DFT results

## monoclinic HfO2 (space group P21/c), N on O's site next to Si on Hf's site
HSE results
remark: N_O–Si_Hf(+5) can rearrange into a lower defect; N_O–Si_Hf(+4) has rearranged away from the named sites
charge-state transition level (+5/+4) referenced to the VBM: 0.16 eV
charge-state transition level (+5/+4) under the CBM: 5.53 eV